When a periodically ordered alloy containing 1 Ga_In per 4 In lattice sites in InP [No. 216] (neutral In3GaP4 cell of symmetry P-43m) is calculated with r2SCAN meta-GGA (remark: good to about 1 Å³), the volume change per Ga atom (from the pure host) is -11.7 Å³.